Calculated properties

Calculations on Sr2AgGa(0 1 0) surface (Amm2) (thickness t = 6.8 Å) with DFT-r2SCAN yield a density of states within about 0.2 eV of the Fermi energy of 0.769 states/eV per atom.